* La2Ag6In (#164): r²SCAN average atomic basin volume of lanthanum from Bader analysis 23.8 Å³, average atomic basin volume of silver from Bader analysis 22.1 Å³, average atomic basin volume of indium from Bader analysis 24.1 Å³
* Ba4Pa3VO12 (#229): r²SCAN wavelength of the reflectance dip 520 nm, dip reflectivity R_dip 11 %
* CaMgIn4 (#71): r²SCAN average atomic basin volume of calcium from Bader analysis 16.2 Å³, average atomic basin volume of magnesium from Bader analysis 9.4 Å³, average atomic basin volume of indium from Bader analysis 32.9 Å³
* rhombohedral PrOF: r²SCAN (remark: 4f levels left out) calculated band gap 4.8 eV
* CaIn6Ga (#123): r²SCAN In 5s orbital occupancy per atom 1.3, barycentre of the filled part of the In 5s band referenced to the Fermi energy -4.73 eV, In 5p orbital occupancy per atom 1.9, barycentre of the filled part of the In 5p band referenced to the Fermi energy -3.19 eV, Ga 4s orbital occupancy per atom 1.4, barycentre of the filled part of the Ga 4s band referenced to the Fermi energy -4.96 eV
* Sr2AmOsO6 (#14): r²SCAN calculated band gap 0.0 eV
* FeAuTe4 (#12): r²SCAN mean Fe spin moment together with the spin it induces in its surroundings 2.65 μ_B
* Cu2NiIrO6 (#1): r²SCAN+U V/N 10 Å³/atom
* Mn5Ga2Si (#139): r²SCAN real part of the relative permittivity at 633 nm 5.2, ε2 at 633 nm 21
* FeTaO4 (Cmmm): r²SCAN+U mean atoms-in-molecules (AIM) charge on Fe 2.00 e, mean atoms-in-molecules (AIM) charge on Ta 3.04 e, mean atoms-in-molecules (AIM) charge on O -1.26 e
* Tl2Nb3Br9 (#12): r²SCAN+rVV10 shifted to the HSE06 gap calculated excess of the optical onset over the energy gap 0.02 eV, direct absorption onset at α = 10 μm⁻¹ 1.49 eV, direct-transition absorption coefficient α(589 nm) 0.00 per μm, photovoltaic efficiency limit of a 0.5 μm film from direct optical transitions 21.4 %
* GaBF4 (#62): r²SCAN mean atoms-in-molecules (AIM) charge on Ga 0.95 e, mean atoms-in-molecules (AIM) charge on B 2.52 e, mean atoms-in-molecules (AIM) charge on F -0.87 e
* Sr2NiIrO6 (#225): r²SCAN+U net magnetic moment μ 0.0 μ_B/atom
* UPdSi (#62): r²SCAN U 6d orbital occupancy per atom 2.7, barycentre of the filled part of the U 6d band referenced to the Fermi energy -2.90 eV, U 5f orbital occupancy per atom 2.9, barycentre of the filled part of the U 5f band referenced to the Fermi energy -0.64 eV, Pd 4d orbital occupancy per atom 9.1, barycentre of the filled part of the Pd 4d band referenced to the Fermi energy -3.91 eV
* La2MnCuN (#123): r²SCAN interband ε2 at 3 eV 7.7, interband ε2 at 5 eV 7.5
* NiRh2Se4 (#12): HSE average electron effective mass 0.36 m0
* Zr3Ni2Zn9 (Immm): r²SCAN bulk resistivity times mean free path along the axis where the product is largest 34.1 ×10⁻¹⁶ Ω m²
* TlCrO4Br (#12): r²SCAN hole effective mass along b 1.1 m0, hole mass 2° off the a-axis 13 m0
* Sc6PtAu5 (#71): r²SCAN interband ε2 at 0.5 eV 67, interband ε2 at 0.75 eV 24, interband ε2 at 1 eV 11, interband ε2 at 1.25 eV 6.4, interband ε2 at 1.5 eV 5.6, interband ε2 at 2 eV 4.9
* CaMn2Cm2Ti2O12 (#1): r²SCAN+U hole effective mass along [100] 4.1 m0
* SrCu2S2 (#62): r²SCAN energy separation between the two highest valence bands 0.14 eV
* HfTiNb4 (#2): r²SCAN mean atoms-in-molecules (AIM) charge on Hf 0.63 e, mean atoms-in-molecules (AIM) charge on Ti 0.85 e, mean atoms-in-molecules (AIM) charge on Nb -0.37 e
* CaRh3Si2 (#74): r²SCAN 3d-projected local density of states at the Fermi level per eV per calcium atom 0.13, 4d-projected local density of states at the Fermi level per eV per rhodium atom 0.37, 3p-projected local density of states at the Fermi level per eV per silicon atom 0.26
* Tl2FeVF6 (#139): HSE calculated band gap 2.4 eV